Computed values

| Formula | Case | Theory | Remark | Electron affinity χ [eV] |
|---|---|---|---|---|
| H$_{2}$FeO$_{2}$ | two-dimensional structure, -0.5% biaxial strain in its plane | HSE06 | - | 1.06 |
| MoO3 | sheet, +1% biaxial strain in its plane | PBEsol | - | 6.76 |
| PbMnCl2I2 | sheet | revPBE | - | 3.74 |
| Sb$_{2}$Te$_{3}$ (antimony telluride) | two-dimensional structure, +1.5% biaxial strain in its plane | PBEsol+D3(BJ) | - | 4.54 |
| MoSe2 | sheet, -1.2% uniaxial strain in its plane, at right angles to a shortest lattice vector | PBEsol | - | 3.76 |
| GeSb$_{2}$STe$_{3}$ | two-dimensional structure, +1.6% uniaxial strain along a shortest lattice vector, other dimensions held | r2SCAN | doubtful | 4.24 |
| WSe$_{2}$ (tungsten diselenide) | two-dimensional structure | HSE06@PBE | - | 3.19 |
| GaSe (gallium selenide) | two-dimensional structure | PBE+D3 | - | 3.75 |
| BiSb$_{5}$Te$_{9}$ | two-dimensional structure, +2% uniaxial strain along a shortest lattice vector, other dimensions held | WC | - | 4.46 |
| MnBiSbTe$_{4}$ | two-dimensional structure | PBEsol | - | 4.15 |
| W$_{2}$MoTe$_{2}$SSe$_{3}$ | two-dimensional structure, -1.5% biaxial strain in its plane | SCAN | doubtful | 3.52 |
| ZrTiSnSe$_{6}$ | two-dimensional structure, -1.2% biaxial strain in its plane | PBE | - | 5.35 |
| Al$_{6}$Se$_{5}$S | two-dimensional structure, +2% biaxial strain in its plane | PBEsol | - | 3.99 |
| CaSn$_{3}$O$_{4}$ | two-dimensional structure, +1% biaxial strain in its plane | PBE | doubtful | 3.15 |
| Si$_{3}$C$_{5}$ | two-dimensional structure, +1.6% biaxial strain in its plane | LDA | doubtful | 4.35 |
| GeSb$_{2}$Se$_{2}$Te$_{2}$ | two-dimensional structure | HSE06@PBE | doubtful | 3.87 |
| Sb$_{2}$Se$_{2}$Te | two-dimensional structure, +1.6% biaxial strain in its plane | HSE06@PBE | doubtful | 4.74 |
| Tl4O3 | sheet, -1% biaxial strain in its plane | LDA | - | 3.86 |
| MoW$_{3}$Se$_{6}$Te$_{2}$ | two-dimensional structure | r2SCAN | doubtful | 3.42 |
| ZrPtS$_{4}$ | two-dimensional structure | PBEsol | - | 5.31 |
| SnO | sheet, -1.2% biaxial strain in its plane | r2SCAN | - | 2.40 |
| WPCl | two-dimensional structure, +2% biaxial strain in its plane | PBE | doubtful | 5.50 |
| Pt$_{3}$TeS$_{2}$Se$_{3}$ | two-dimensional structure, +1% biaxial strain in its plane | rSCAN | - | 4.46 |
| Ge$_{2}$SSe | two-dimensional structure, -2.4% biaxial strain in its plane | revTPSS | - | 3.41 |
| HfSeTe | two-dimensional structure | PW91 | - | 4.82 |
| Tl$_{2}$O (thallium(I) oxide) | two-dimensional structure, -1.5% biaxial strain in its plane | PBE+SOC | - | 3.75 |
| VS$_{2}$ (vanadium disulfide) | two-dimensional structure, -1.5% uniaxial strain along a shortest lattice vector | PBE | - | 5.84 |
| TlI (thallium iodide) | two-dimensional structure | HSE06@PBE | - | 2.47 |
| PbI$_{2}$ (lead iodide) | two-dimensional structure, +1% biaxial strain in its plane | TPSS | - | 3.94 |
| MoSSe | two-dimensional structure | PBE0@PBE | doubtful | 2.88 |
| MgSnBr6 | sheet | PBE | - | 5.24 |
| Si2AsP | sheet | AM05 | - | 3.67 |